DFT results

PBEsol ΔSCF on r2SCAN+rVV10 geometries gives a surface Si atom (bonded to 4 O, and to N of the adsorbate; 1.5 Å below the adsorbate-free surface's top heavy atom) beside intact adsorbed aniline on surface of dried amorphous SiO2, with exposed Si atoms under strain and 1.4 free OH per square nanometre (coverage 0.69 per nm²) (remark: its lab check passed, but had no case like this; one small patch, and a learned potential made the glass; the surface is metastable, as it has a lower form) a Si 2p3/2 binding energy (referenced to the vacuum level of the adsorbate-free surface, calibrated to one measured line) of 108.98 eV and a Si 2p3/2 relative binding energy (substrate line set to zero) of 0.41 eV. RPBE ΔSCF on r2SCAN+rVV10 geometries predicts that a surface Si atom (bonded to 3 Co and 2 Si, and to C of the adsorbate; 0.1 Å above the adsorbate-free surface's top heavy atom; one of 2 alike) beside intact adsorbed CpH on bare CoSi2(111), ending in a Si-Co-Si trilayer (coverage 0.91 per nm²) (remark: its lab check passed, but had no case like this) has an EB(Si 2p3/2) (EF = 0, calibrated to one experimental line) of 99.23 eV and a Si 2p3/2 relative binding energy (substrate line set to zero) of -0.27 eV. HSE06 ΔSCF on r2SCAN+rVV10 geometries gives a surface Si atom (bonded to 3 Si, and to Hf of the adsorbate; 0.3 Å below the adsorbate-free surface's top heavy atom) beside the adsorbed product of the step HfCp(NMe2)3 → Hf(C5H5)(NMe2)2* + NMe2* on clean Si(100)-p(2×2) with buckled dimers (coverage 0.85 per nm²) (remark: its lab check passed, but had no case like this; the product may have lower forms) a Si 2p3/2 binding energy (referenced to the vacuum level of the adsorbate-free surface, calibrated to one measured line) of 104.09 eV and a Si 2p3/2 relative binding energy (substrate line set to zero) of -0.20 eV. RPBE ΔSCF on r2SCAN+rVV10 geometries predicts that a surface Si atom (bonded to 4 Ni and Si, and to N of the adsorbate; level with the adsorbate-free surface's top heavy atom; one of 2 alike) beside intact adsorbed benzotriazole on bare NiSi(010), in the setting Pnma, whose b is the shortest axis (coverage 0.89 per nm²) (remark: its lab check passed, but had no case like this; the thin slab distorts; the surface is metastable, as it has a lower form) has an EB(Si 2p3/2) (EF = 0, calibrated to one experimental line) of 99.70 eV and a Si 2p3/2 relative binding energy (substrate line set to zero) of 0.02 eV. r2SCAN ΔSCF on r2SCAN+rVV10 geometries predicts that a surface Si atom (bonded to 3 N, and to N of the adsorbate; 1.3 Å below the adsorbate-free surface's top heavy atom) beside intact adsorbed Mo(NMe2)4 on amorphous Si3N4 (NH2: 4.3 nm⁻², NH: 4.3 nm⁻²) (coverage 0.86 per nm²) (remark: its lab check passed, but had no case like this; one small patch, and a learned potential made the glass; the surface is metastable, as it has a lower form; partly dissociated, with a bond stretched by over 18%; a bond of the surface opens) has a Si 2p3/2 binding energy (referenced to the vacuum level of the adsorbate-free surface, calibrated to one measured line) of 106.00 eV, a Si 2p3/2 relative binding energy (substrate line set to zero) of 0.77 eV, an initial-state part of BE(Si 2p3/2) − BE(substrate Si 2p3/2) of 0.74 eV and a ΔBE_final(Si 2p3/2) vs. substrate peak of 0.03 eV.